silicon-rich hydrogenated amorphous silicon nitride (SiN:H) with 13% H (modelled as Si52N56H16), reaction Si-Si + HCl → Si-Cl + H-Si of one molecule with one Si-Si bond, at one 2.28 Å bond picked as typical, with the attacked Si bonded to 2 N and 2 Si, and the leaving Si to 2 N and 2 Si at angles of 86°, 102° and 119° to the bond / rev-vdW-DF2 on r2SCAN+rVV10 geometries (remark: barely checked against measurements; the glass is a bond-switching model; other bonds change too; probably about 0.2 eV too low, to judge by coupled cluster on molecules; the highest of 2 saddles; the attacked bond doesn't fully break) / transition-state energy (relative to the free gas and the empty glass): 1.24 eV / activation barrier (from the molecule's lowest state beside the bond): 1.04 eV
borophosphosilicate glass (BPSG) with 3 B and 2 P atoms per 14 Si atoms (Si28B6P4O75 cell), reaction B-O + CH3OH → B-OCH3 + H-O of one molecule with one B-O bond, at one 1.35 Å bond picked as typical, with the attacked B bonded to 3 O, and the leaving O to 1 B and 1 Si at an angle of 149° to the bond / rev-vdW-DF2 on r2SCAN+rVV10 geometries (remark: barely checked against measurements; the glass is a bond-switching model; probably about 0.2 eV too low, to judge by coupled cluster on molecules; the attacked bond doesn't fully break; the energy may include a settling of the glass) / transition-state energy (relative to the free gas and the empty glass): 1.33 eV
HfSiO4 in the amorphous state, reaction Hf-O + CH3OH → Hf-OCH3 + H-O of one molecule with one Hf-O bond, at one 2 Å bond picked for a low transition state, with the attacked Hf bonded to 6 O, and the leaving O to 1 Si and 1 Hf at an angle of 164° to the bond / PBE0-D3(BJ) on r2SCAN+rVV10 geometries (remark: barely checked against measurements; a learned potential made the glass; other bonds change too; probably about 0.2 eV too low, to judge by coupled cluster on molecules; the search is unsure in glasses with a metal) / transition-state energy (relative to the free gas and the empty glass): -0.56 eV
La2Hf2O7 in the amorphous state, reaction Hf-O + NH3 → Hf-NH2 + H-O of one molecule with one Hf-O bond, at one 2.03 Å bond picked for a low transition state, with the attacked Hf bonded to 6 O, and the leaving O to 1 Hf and 3 La at angles of 87°, 95° and 96° to the bond / rev-vdW-DF2 on r2SCAN+rVV10 geometries (remark: barely checked against measurements; a learned potential made the glass; other bonds change too; probably about 0.2 eV too low, to judge by coupled cluster on molecules; the search is unsure in glasses with a metal; the attacked bond doesn't fully break; a higher saddle may lie on the way) / transition-state energy (relative to the free gas and the empty glass): 0.87 eV
GeS2 in the amorphous state, reaction S-S + CH3OH → S-OCH3 + H-S of one molecule with one S-S bond, at one 2.06 Å bond picked as typical, with the attacked S bonded to 1 S and 1 Ge, and the leaving S to 2 S at an angle of 107° to the bond / r2SCAN+rVV10 (remark: barely checked against measurements; a learned potential made the glass; probably about 0.2 eV too low, to judge by coupled cluster on molecules) / transition-state energy (relative to the free gas and the empty glass): 2.93 eV / activation barrier (from the molecule's lowest state beside the bond): 3.47 eV
β-Si3N4(0001) with NH2 and NH coverages of 6.0 and 6.0 nm⁻², etch step (*N)2(*NH)Si(CH3) + HCl(g) → (*N)2(*NH)SiCl + CH4(g) (HCl replacing CH3), 1.50 nm² cell / RPBE//r2SCAN+rVV10 (remark: r2SCAN+rVV10 missed its lab check on barriers; a higher saddle may lie on the way; the saddle may be that of another motion) / transition-state energy (relative to the separated reactants): 1.38 eV / reverse barrier (from the adsorbed products): 2.56 eV
GeSe2 in the amorphous state, reaction Ge-Se + HBr → Ge-Br + H-Se of one molecule with one Ge-Se bond, at one 2.65 Å bond picked as typical, with the attacked Ge bonded to 3 Se, and the leaving Se to 3 Ge at angles of 97° and 105° to the bond / r2SCAN+rVV10 (remark: barely checked against measurements; a learned potential made the glass; probably about 0.2 eV too low, to judge by coupled cluster on molecules; the attacked bond doesn't fully break) / transition-state energy (relative to the free gas and the empty glass): 1.06 eV / activation barrier (from the molecule's lowest state beside the bond): 0.99 eV
LaAlO3 in the amorphous state, reaction Al-O + H2O → Al-OH + H-O of one molecule with one Al-O bond, at one 1.76 Å bond picked for a low transition state and for a low product, with the attacked Al bonded to 4 O, and the leaving O to 2 Al and 1 La at angles of 95° and 121° to the bond / rev-vdW-DF2 on r2SCAN+rVV10 geometries (remark: barely checked against measurements; a learned potential made the glass; other bonds change too; probably about 0.2 eV too low, to judge by coupled cluster on molecules; the search is unsure in glasses with a metal; the attacked bond doesn't fully break; the energy may include a settling of the glass) / transition-state energy (relative to the free gas and the empty glass): -0.08 eV